Calculated properties

BaPd2Au [R-3m, No. 166], (10-10) surface plane, 8.0-Å-thick slab | HSE | work function Φ 3.51 eV
HfTiNi2Si2 [Pmn21, No. 31], (100) surface plane, 7.4-Å-thick slab | TM | work function Φ 4.45 eV
LaCoGeN [P4/nmm, No. 129], (100) surface plane, 7.6-Å-thick slab | GGA-PBEsol | work function Φ 3.22 eV
Sr2Ca [I4/mmm, No. 139], (110) surface plane, 14.5-Å-thick slab | AM05 | work function Φ 0.98 eV
NbCoGe [Pnma, No. 62], (001) surface plane, 14.2-Å-thick slab | r²SCAN+rVV10+SOC | work function Φ 4.13 eV
Ti2In2N [R-3m, No. 166], (11-20) surface plane, 10.9-Å-thick slab | r²SCAN+SOC | work function Φ 3.77 eV
BaPt3 [R-3m], (10-10) surface, 6.6 Å film | LDA | work function Φ 3.47 eV
Zr2Sn [Pnma, No. 62], (001) surface plane, 4.6-Å-thick slab | r²SCAN | work function Φ 4.23 eV
Cu3Au-type MnPd3, (111) surface plane, 11.1-Å-thick slab | HISS | work function Φ 4.68 eV
hcp Sn [P63/mmc, No. 194], (10-10) surface plane, 11.7-Å-thick slab | r²SCAN | work function Φ 4.19 eV [measured: Sn (γ): work function 4.38 eV (outgassed surface, photoelectric threshold)]
NbSe5, substitutional Te impurity at the Se site (next to 1 Nb and 2 Se) in a sheet, sublattice concentration 1/30 | HSEsol (remark: doubtful) | work function Φ 4.40 eV
TiNiGeSi [Pmn21, No. 31], (100) surface plane, 5.8-Å-thick slab | MS1 | work function Φ 4.42 eV
TiPdNiAl [F-43m], (110) surface, 12.8 Å film | vdW-DF3-opt1 | work function Φ 4.48 eV
Mg3RhPt2 [P-3m1, No. 164], (10-10) surface plane, 11.4-Å-thick slab | r²SCAN | work function Φ 4.07 eV
Pt5In [Cmmm, No. 65], (010) surface plane, 11.9-Å-thick slab | HSE | work function Φ 5.55 eV
Ca2Ir2InSn3 [Cm, No. 8], (010) surface plane, 8.7-Å-thick slab | HSE12s | work function Φ 4.01 eV
NbTi2Sn2S10 [C2/m, No. 12], 2D sheet, number of layers: 2 | MVS (remark: doubtful: the cells may differ in a second way, such as a distortion that only some of them made, so their differences needn't come from the stated change) | work function Φ 6.04 eV
ScPd2Sn, (10-10)-oriented film, approximately 12 Å thick, indexed in the ordered unit cell, with Pt on the outermost Pd sites | GGA-PBEsol | work function Φ 4.12 eV
PdSe, (11-20)-oriented film, ~11 Å thick, outermost Se replaced by Te | GGA-PBEsol | work function Φ 4.80 eV
Cu2Te [Cmcm], sheet, 1 layer | rVV10 | work function Φ 4.45 eV
Hf3Si [Pm-3m, No. 221], (111) surface plane, 9.7-Å-thick slab | GAM | work function Φ 4.03 eV
Hf2Ti3CN4 [I4mm, No. 107], (110) surface plane, 6.5-Å-thick slab | rMS-RPBEl | work function Φ 2.36 eV
Pd2Cu2Sn [C2/m, No. 12], (100) surface plane, 12.6-Å-thick slab | GGA-PBEsol | work function Φ 4.57 eV
Ba4PtAg2 [C2/m, No. 12], (110) surface plane, 13.5-Å-thick slab | SG4 | work function Φ 2.26 eV
MgHfZrZn [P4mm, No. 99], (110) surface plane, 10.9-Å-thick slab | HISS+SOC | work function Φ 3.84 eV
Mg2Pd [I4/mcm], (100) surface, 6.3 Å film | GGA-PBEsol | work function Φ 3.36 eV
Pd6NiAl2 [Fmmm, No. 69], (001) surface plane, 12.0-Å-thick slab | HSE | work function Φ 4.81 eV
MgScZr2, (110)-oriented film, ~9 Å thick, outermost Mg replaced by Cd | HSE | work function Φ 3.44 eV
Sc2GaSn3, (001)-oriented film, approximately 8 Å thick, indexed in the ordered unit cell, with Al on the outermost Sn sites | HSE | work function Φ 3.59 eV
Hf2AgCu [P4mm], (110) surface, 11.7 Å film | GAM | work function Φ 4.15 eV
ScCoC2, (100) film, about 12 Å thick, with Fe for the outermost Co | r²SCAN (remark: doubtful) | work function Φ 3.75 eV
Hf4S [P2/c, No. 13], (001) surface plane, 11.4-Å-thick slab | r²SCAN+rVV10 | work function Φ 3.31 eV